We ran transition-state theory on r²SCAN+rVV10 on RuO4 adsorbed on a full inhibitor layer of ethanethiol (bound by EtSH → C2H5S* + ½ H2; 5.0 per nm²), less one molecule per cell, on bare TiN(100) surface (1.78 nm² cell) (remark: not checked against measurements; with estimated vibrations) and found that its Arrhenius activation energy of molecular desorption (250 °C) is 6.75 eV, its log10 of the prefactor of molecular desorption in s⁻¹ (250 °C) is 17.8, its log10 of the rate constant of molecular desorption in s⁻¹ (150 °C) is -62.7, its log10 of the rate constant of molecular desorption in s⁻¹ (250 °C) is -47.3 and its log10 of the rate constant of molecular desorption in s⁻¹ (350 °C) is -36.9.

When p-toluidine adsorbed on methylated amorphous SiO2 as a model for SiOCH, with 2.8 Si–CH3 nm⁻² and 1.4 OH nm⁻² (1.45 nm² cell) is calculated with transition-state theory on ωB97M-V//r²SCAN+rVV10 (remark: not checked against measurements; one patch of a glass that a learned potential made; the slab may have a lower form), the Arrhenius activation energy of molecular desorption (250 °C) is 0.99 eV, the log10 of the rate constant of molecular desorption in s⁻¹ (150 °C) is 6.5, the log10 of the rate constant of molecular desorption in s⁻¹ (250 °C) is 8.8, the log10 of the rate constant of molecular desorption in s⁻¹ (350 °C) is 10.3 and the log10 of the rate constant of molecular desorption in s⁻¹ (450 °C) is 11.4.

When trimethylgallium adsorbed on a full inhibitor layer of aniline (bound by aniline + OH* → C6H6N* + H2O; 4.5 per nm²), less one molecule per cell, on a-Al2O3 with an OH site density of 7.2 sites/nm² (1.11 nm² cell) is calculated with transition-state theory on optB88-vdW//r²SCAN+rVV10 (remark: not checked against measurements; one patch of a glass that a learned potential made; the slab has a lower form; with estimated vibrations), the Arrhenius activation energy of molecular desorption (250 °C) is 0.91 eV, the log10 of the rate constant of molecular desorption in s⁻¹ (150 °C) is 5.3, the log10 of the rate constant of molecular desorption in s⁻¹ (250 °C) is 7.4 and the log10 of the rate constant of molecular desorption in s⁻¹ (350 °C) is 8.7.

We ran transition-state theory on r²SCAN+rVV10 on tetrakis(dimethylamido)hafnium adsorbed on a full inhibitor layer of 1,3-dimethylimidazol-2-ylidene (bound by IMe → C5H7N2* + ½ H2; 3.4 per nm²), less one molecule per cell, on clean W(110) (1.48 nm² cell) (remark: not checked against measurements; with estimated vibrations) and found that its Arrhenius activation energy of molecular desorption (250 °C) is 0.92 eV, its log10 of the prefactor of molecular desorption in s⁻¹ (250 °C) is 19.1, its log10 of the rate constant of molecular desorption in s⁻¹ (150 °C) is 8.1, its log10 of the rate constant of molecular desorption in s⁻¹ (250 °C) is 10.2 and its log10 of the rate constant of molecular desorption in s⁻¹ (350 °C) is 11.6.

We ran transition-state theory on optB88-vdW//r²SCAN+rVV10 on bis(cyclopentadienyl)ruthenium adsorbed on a full inhibitor layer of butanethiol (bound by BuSH → C4H9S* + ½ H2; 5.7 per nm²) on clean Ru(0001) (1.57 nm² cell) (remark: not checked against measurements; with estimated vibrations) and found that its Arrhenius activation energy of molecular desorption (250 °C) is 0.64 eV, its log10 of the rate constant of molecular desorption in s⁻¹ (150 °C) is 8.6, its log10 of the rate constant of molecular desorption in s⁻¹ (250 °C) is 10.1 and its log10 of the rate constant of molecular desorption in s⁻¹ (350 °C) is 11.1.

When Mo(CO)6 adsorbed on a full inhibitor layer of acetylacetone (enol) (bound by Hacac + NH2* → C5H7O2* + NH3; 3.4 per nm²) on amorphous Si3N4 with 4.3 NH2 and 4.3 NH per nm² (1.16 nm² cell) is calculated with transition-state theory on ωB97M-V//r²SCAN+rVV10 (remark: not checked against measurements; one patch of a glass that a learned potential made; the slab has a lower form; with estimated vibrations), the Arrhenius activation energy of molecular desorption (250 °C) is 0.42 eV, the log10 of the rate constant of molecular desorption in s⁻¹ (150 °C) is 11.4, the log10 of the rate constant of molecular desorption in s⁻¹ (250 °C) is 12.4 and the log10 of the rate constant of molecular desorption in s⁻¹ (350 °C) is 13.0.

We ran transition-state theory on optB88-vdW//r²SCAN+rVV10 on dichlorobis(cyclopentadienyl)hafnium adsorbed on a full inhibitor layer of (dimethylamino)trimethylsilane (bound by SiMe3(NMe2) + H* → SiC3H9* + C2H7N; 2.5 per nm²) on a-HfO2 with an OH site density of 6.7 sites/nm² (1.19 nm² cell) (remark: not checked against measurements; one patch of a glass that a learned potential made; with estimated vibrations) and found that its Arrhenius activation energy of molecular desorption (250 °C) is 0.93 eV, its log10 of the rate constant of molecular desorption in s⁻¹ (150 °C) is 6.6, its log10 of the rate constant of molecular desorption in s⁻¹ (250 °C) is 8.7 and its log10 of the rate constant of molecular desorption in s⁻¹ (350 °C) is 10.1.

We ran transition-state theory on r²SCAN+rVV10 on HfCl4 adsorbed on a full inhibitor layer of methanesulfonic acid (bound by MeSO3H → CH3SO3* + ½ H2; 5.4 per nm²), less one molecule per cell, on clean Cu(111) (1.48 nm² cell) (remark: not checked against measurements; the inhibitors move aside, over an unknown barrier; the reference layer relaxed to a lower form; with estimated vibrations) and found that its Arrhenius activation energy of molecular desorption (250 °C) is 2.15 eV, its log10 of the prefactor of molecular desorption in s⁻¹ (250 °C) is 16.8, its log10 of the rate constant of molecular desorption in s⁻¹ (150 °C) is -8.8, its log10 of the rate constant of molecular desorption in s⁻¹ (250 °C) is -3.9 and its log10 of the rate constant of molecular desorption in s⁻¹ (350 °C) is -0.6.